First-principles data

Task: estimate the WC result for ordered Sn0.5Si0.5C [P-4m2, No. 115] (remark: doubtful: it includes the strain energy of another functional's geometry).
Answer: energy of mixing from SnC and SiC in the F-43m structure 100.7 meV/atom